Q: What does DFT-r2SCAN give for Mg₃Au₇ (C2/m)?
A: The plasma frequency is 6.85 eV, the rms Fermi velocity is 11.0 ×10⁵ m/s, the resistivity times mean free path is 12.0 ×10⁻¹⁶ Ω m², the lowest plasma frequency is 6.28 eV, the highest plasma frequency is 7.18 eV and the resistivity times mean free path along best axis is 11.2 ×10⁻¹⁶ Ω m².

Q: What does DFT-r2SCAN give for Ca₂LaZn₂In₂ (R-3m)?
A: The interband ε2 (0.5 eV) is 29, the interband ε2 (0.75 eV) is 31, the interband ε2 (1 eV) is 27, the interband ε2 (1.25 eV) is 29, the interband ε2 (1.5 eV) is 27 and the interband ε2 (2 eV) is 16.